Computed values

TaVSi4 [P4/nmm, tetragonal], 2:2 superlattice by WC -> N(E) within ~0.4 eV of E_F 0.371 states/eV per atom
BaSrMg6Ag4 [Pmma, orthorhombic], 2:2 superlattice by r2SCAN -> N(E) within ~0.4 eV of E_F 0.516 states/eV per atom
Fe2Pt2NiAuCu2 [P-4m2, tetragonal], 2:2 superlattice by MS1 -> N(E) within ~0.4 eV of E_F 0.444 states/eV per atom, near-E_F spin polarization -40.05 %, maximum local spin moment 3.284 μ_B
MoCo2Ga [I4/mmm, tetragonal] by r2SCAN -> N(E) within ~0.4 eV of E_F 0.672 states/eV per atom, near-E_F spin polarization 33.48 %, maximum local spin moment 0.496 μ_B
ε-Ag3Sn [Pmmn, orthorhombic] by PBEsol -> N(E) within ~0.4 eV of E_F 0.266 states/eV per atom
MoCoRhAl3 [P4/mmm, tetragonal], 1:1 superlattice by LDA -> N(E) within ~0.4 eV of E_F 0.673 states/eV per atom
ZrNi2Si2 [I4/mmm, tetragonal] by r²SCAN-L -> N(E) within ~0.4 eV of E_F 0.599 states/eV per atom
ZrMnCoPb [F-43m, cubic] by PBEsol (remark: not the ground state) -> N(E) within ~0.4 eV of E_F 1.178 states/eV per atom, near-E_F spin polarization -50.92 %, maximum local spin moment 2.877 μ_B